{"compound": "(110) Sr2Ge3O8 surface", "space_group": "C2/m, No. 12", "system": "top layer O, then O and SrGe", "method": "r2SCAN", "mean in-plane tensile surface stress [N/m]": 2.7}